DFT results

amorphous InGaZnO₄ cooled from the melt at 3 K/ps, In atom (neighbours O at 2.05, 2.16, 2.19 and 2.37 Å; nearest metal Zn at 2.95 Å; 2.04 Å from the defect) at an O vacancy holding one H (charge 0; as H on metal; the missing O was bonded to 1 In, 1 Ga and 1 Zn; nearest metals Ga at 2.0 Å, In at 2.0 Å, Zn at 2.1 Å, Zn at 2.8 Å and Ga at 3.0 Å) / HSE06 on r²SCAN geometries (remark: not checked against measurements; a learned potential made the glass; it may ionize in a larger cell; this method's Ga and In couplings were 30 to 70% too small in two measured radicals; the isotropic part lacks core polarization; this form is never the stable one in HSE06) / ¹¹⁵In Fermi contact hyperfine coupling: 1725 MHz / principal value of A(¹¹⁵In) with the smallest magnitude: 1688 MHz / ¹¹⁵In hyperfine coupling tensor principal component (intermediate in magnitude): 1690 MHz / strongest principal hyperfine coupling to the indium-115 nucleus: 1798 MHz